First-principles data

According to optB88-vdW//r2SCAN+rVV10, the reaction O-H* + RuO4 → O-RuO3(OH)* on amorphous HfO$_2$ surface bearing 6.7 OH groups per nm² (1.19 nm² supercell) (remark: r2SCAN+rVV10 missed its lab check on barriers; one patch of a glass that a learned potential made) has a transition-state energy (relative to the separated reactants) of 0.56 eV.
At the ωB97M-V//r2SCAN+rVV10 level, the reaction [C4H12NSi]* + Ru(C6H6)(chd) → [C4H12NSi]Ru(C6H6)* + chd (Ru(C6H6)(chd) = (benzene)(1,3-cyclohexadiene)ruthenium) at a full inhibitor layer of bis(dimethylamino)dimethylsilane (bound by SiMe2(NMe2)2 + H* → SiC4H12N* + C2H7N; 2.1 per nm²) on amorphous SiO$_2$ surface bearing 4.1 OH groups per nm² (1.45 nm² supercell) (remark: not checked against measurements; from a constrained structure, not a true saddle; one patch of a glass that a learned potential made; the slab has a lower form; the true top may be higher) shows a transition-state energy (relative to the separated reactants) of 2.42 eV and an activation barrier (from the adsorbed state) of 3.36 eV.
According to optB88-vdW//r2SCAN+rVV10, the reaction WF6 → WF5* + F* at a full inhibitor layer of acetylacetone (enol) (bound by Hacac + NH2* → C5H7O2* + NH3; 3.4 per nm²), less one molecule per cell, on a-Si$_3$N$_4$ with an areal density of 4.3 per nm² for NH$_2$ and 4.3 per nm² for NH (1.16 nm² supercell) (remark: not checked against measurements; an unconfirmed saddle; its edge-sharing tetrahedra may be unusually reactive; one patch of a glass that a learned potential made; the slab has a lower form) has a transition-state energy (relative to the separated reactants) of 1.07 eV, an activation barrier (from the adsorbed state) of 1.67 eV and a shift of the transition-state energy by the inhibitor (inhibited less uninhibited surface, each at its best site) of 1.54 eV.
According to r2SCAN+rVV10, the reaction Mo(C6H6)2 → C12H11Mo* + H* (by C-H scission) on bare W(110) (1.13 nm² cell) (remark: this method missed its lab check on barriers; a structure isn't fully relaxed; crowded by its periodic images) has a transition-state energy (relative to the separated reactants) of -3.85 eV.
At the rev-vdW-DF2//r2SCAN+rVV10 level, the reaction WF6 → WF5* + F* at a full inhibitor layer of bis(dimethylamino)dimethylsilane (bound by SiMe2(NMe2)2 → SiC4H12N* + C2H6N*; 1.1 per nm²) on pristine TiN(100) (1.78 nm² supercell) (remark: not checked against measurements) shows a transition-state energy (relative to the separated reactants) of -1.99 eV, an activation barrier (from the adsorbed state) of 0.69 eV, a shift of the transition-state energy by the inhibitor (inhibited less uninhibited surface, each at its best site) of 0.37 eV and a reaction energy (from the separated reactants to the adsorbed products) of -3.67 eV.
At the HSE06-D3(BJ)//r2SCAN+rVV10 level, the reaction SiH3(nBu) → SiH2(nBu)* + H* (SiH3(nBu) = butylsilane) on amorphous Al2O3 with 7.2 OH per nm² (1.11 nm² cell) (remark: r2SCAN+rVV10 missed its lab check on barriers; one patch of a glass that a learned potential made; the slab has a lower form) shows a transition-state energy (relative to the separated reactants) of 0.03 eV.
At the optB88-vdW//r2SCAN+rVV10 level, the reaction TiCl4 → TiCl3* + Cl* at a full inhibitor layer of acetic acid (bound by AcOH → C2H3O2* + ½ H2; 7.6 per nm²), less one molecule per cell, on clean (0001) surface of ruthenium (1.57 nm² supercell) (remark: not checked against measurements; from a constrained structure, not a true saddle; includes a rearrangement of the surface; the top may be a constrained point on the way into the layer) shows a transition-state energy (relative to the separated reactants) of 0.13 eV and a shift of the transition-state energy by the inhibitor (inhibited less uninhibited surface, each at its best site) of 2.80 eV.